Calculated properties

tetragonal SrTiO3 [I4/mcm, #140], Ti-site Ru (Ru_Ti), charge 0, spin 1, about C1 symmetry, nucleus: Sr with 12 O at 2.65 to 2.87 Å, 3.39 Å from the atom with the most spin / DFT-HSE06 (remark: some of the distortion may be the host's own; the sign means little, as η is near 1) / ⁸⁷Sr quadrupolar coupling constant C_Q: 2.99 MHz / electric field gradient asymmetry parameter: 0.91
polar orthorhombic (Pca21) Hf0.5Zr0.5O2 with Sc on 9.38% of the cation sites and V on 9.38% of the cation sites, zero pressure, one Hf13Zr13Sc3V3O64 SQS / r2SCAN+rVV10 / density ρ: 7.502 g/cm3 / effective polar phonon wavenumber: 263 1/cm
non-crystalline In–Ga–Zn oxide with [In]:[Ga]:[Zn] = 3:1:1, O atom (neighbours Zn at 1.84 Å (which has 3 O), Zn at 1.89 Å (4 O), In at 2.07 Å (5 O); 2.65 Å from the defect) at an O vacancy (charge 0; the missing O was bonded to 3 In and 1 Zn; nearest metals In at 1.8 Å, In at 2.1 Å, Zn at 2.4 Å, In at 2.4 Å and Ga at 2.9 Å) / DFT-r2SCAN (remark: such values missed their lab check; a learned potential made the glass) / ¹⁷O quadrupolar coupling constant C_Q: 5.14 MHz / quadrupolar asymmetry parameter η_Q: 0.13
cleavage of the Si–N bond of the silicon nitride cluster model Si(NH2)2(OH)-NHSiH3 by HF in aqueous solution, 6 additional explicit water molecules, 1 M etchant, associative mechanism / ωB97M-V/SMD//B3LYP-D4 (remark: this method missed its lab check) / electronic energy of the sixth intermediate relative to the separated reactants (adduct): -119.2 kJ/mol / electronic energy of the seventh transition state relative to the separated reactants (Si-N breaks): -108.5 kJ/mol / E_elec(PC) rel. to isolated reactants: -149.5 kJ/mol